rutile TiO2 in P4_2/mnm, #136, substitutional Rh on the Ti site, charge -1, atom: Ti with 6 O at 1.89 to 2.01 Å, 2.9 Å from the defect by DFT-r2SCAN → ground-state Bader charge of Ti 2.33 e, Δq_Bader(Ti) relative to the pristine bulk -0.01 e